First-principles data

post-reactive complex for RhCl(PF₃)₂ + Si₂H₆ → Rh(SiH₃)(PF₃)₂ + SiH₃Cl (silylation, gas phase), S = 0
functional: ωB97X-D3(BJ)
P–Si Mayer BO (additional inter-reactant bond): 0.13
Hirshfeld fragment charge (first reactant): 0.13 e

SiF adsorbed on W(110), supercell area of 1.14 nm²
functional: RPBE//rev-vdW-DF2
mean energy of formation per adspecies at a surface density of 0.9 nm⁻², relative to HF(g), SiH₄(g) and H₂(g): -2.41 eV
mean energy of formation per adspecies at a surface density of 2.6 nm⁻², relative to HF(g), SiH₄(g) and H₂(g): -2.43 eV
mean energy of formation per adspecies at a surface density of 5.3 nm⁻², relative to HF(g), SiH₄(g) and H₂(g): -2.35 eV
mean energy of formation per adspecies at a surface density of 7.9 nm⁻², relative to HF(g), SiH₄(g) and H₂(g): -2.24 eV
mean energy of formation per adspecies at a surface density of 8.8 nm⁻², relative to HF(g), SiH₄(g) and H₂(g): -2.16 eV
mean energy of formation per adspecies at a surface density of 10.5 nm⁻², relative to HF(g), SiH₄(g) and H₂(g): -2.03 eV

C2H4 adsorbed on Si0.5Ge0.5(100)-(2×1), with one Cl on each dimer atom, coverage 0.82 per nm², reacted: 1 of its C on 1 Ge, 1 of its C on 1 Si, inserted into a surface bond, and in the surface 1 Ge-Si bond opened
functional: r2SCAN+rVV10
remark: not checked against measurements; one random arrangement of the alloy; other products may be lower
ΔE_ads, reactive, from the gas phase (exothermic < 0): -0.75 eV

gas-phase dissociation IrMe(CO)2 → Ir(CO)2 + CH3
functional: ωB97M-V//ωB97X-D3(BJ)
remark: not checked against measurements
energy required to break the bond at T = 0 K: 2.24 eV

hcp Ru(0001) / C40 NbSi2(0001) junction, from bottom to top, 3:1 cell coincidence, strain no more than 1.2%, close-packed rows aligned
functional: LAK + Landauer transport
remark: the same calculation in r2SCAN missed its lab check on sharp joins of pure metals; an idealized interface; a lower structure may exist
specific resistance (resistance × area): 3.45 fΩ m²
average electron reflection coefficient, incident from the bottom Ru: 88.7 %
average electron reflection probability on incidence from the upper NbSi₂: 43.4 %
Landauer–Büttiker conductance per unit area: 0.1915 ×10¹⁵ S/m²

SiCl2 adsorbed on α-cristobalite SiO2(101) with 4.9 single silanols per nm², coverage 0.61 per nm², reacted: SiOHCl2 (with OH from the surface, on Si)
functional: r2SCAN+rVV10
remark: this method missed its lab check; other products may be lower
ΔE_ads, reactive, from the gas phase (exothermic < 0): -1.90 eV

β-Si3N4(0001) with 6.0 NH2 and 6.0 NH per nm², O atom (in C3H9AlNO; bonded to C and Al; accepting 2 H bonds from N) of the adsorbed product of the step N-AlMe(OiPr)* + NH3 → N-Al(NH2)(OiPr)* + CH4 (earlier: AlMe2(OiPr) monomer binds at N-H and loses Me as CH4), coverage 0.67 per nm²
functional: PBEsol ΔSCF on r2SCAN+rVV10 geometries
remark: not checked against measurements; the product may have lower forms
chemical shift ΔEb of the O 1s photoelectron line, taking O attached to C and Al in gas-phase AlMe₂(OiPr) as zero: -1.94 eV

In₃MgSr (I4̄m2), at the r2SCAN equilibrium geometry
functional: HSE06 + Boltzmann transport with a constant mean free path
remark: not checked against measurements
three-axis-averaged transverse orbital Δρ/ρ(0) at Bℓ = 100 T nm (ℓ the mean free path): 1.0 %
three-axis-averaged transverse orbital Δρ/ρ(0) at Bℓ = 1000 T nm (ℓ the mean free path): 32 %
longitudinal orbital MR (three-axis average, field × mean free path = 100 T nm): 0.29 %
longitudinal orbital MR (three-axis average, field × mean free path = 1000 T nm): 9.0 %

SiCl₂CH₃* → SiClCH₃* + Cl* on the Si-terminated tetragonal MoSi₂(112) surface
functional: optB88-vdW//rev-vdW-DF2
remark: not checked against measurements
reaction energy for separately adsorbed reactants and products: -0.22 eV

the reaction SiH4* → SiH3* + H* on Sc/Si-terminated ScSi(010) (axes c < a < b)
functional: optB88-vdW//rev-vdW-DF2
remark: the same calculation in rev-vdW-DF2 missed its lab check
barrier height from the adsorbed reactant to the transition state: 0.30 eV
saddle-point energy with respect to the gaseous reactant: -0.81 eV

InAs, point defect Cd_In
functional: HSE
remark: this method missed its lab check
max. stable charge state q: 0.00 e
minimum stable charge state: -1 e

Ge(100)-(2×1) surface made up of H–Ge–Ge–OH dimers with all OH groups on one side of the row, band of the bend of GeH bonded to three Ge (8 modes per cell), 1.3 nm² surface cell
functional: r2SCAN+rVV10
remark: not checked against measurements; this method's intensities are noisy on Si and Ge, and weak ones by twofold or more
IR intensity per cell with the field normal to the surface: 3.6 km/mol